Calculated properties

We ran r²SCAN on In migration by the vacancy mechanism in ScAl [Pm-3m] (on Al's site, paired with a vacancy of Al) (remark: not checked against measurements; an upper bound; activation energies built on it missed their lab check) and found that its migration barrier (in all three dimensions) is 2.72 eV and its top of the highest hop in which the guest moves (above the lowest guest-vacancy pair) is 2.57 eV.
We ran r2SCAN+rVV10 on acetylacetone (enol) adsorbed on TiN(111), with a full layer of F in the places of the next N (coverage 1.08 per nm², intact) (remark: an idealized termination) and found that its net Bader charge on the adsorbate is 0.03 e and its work function change on adsorption is -0.31 eV.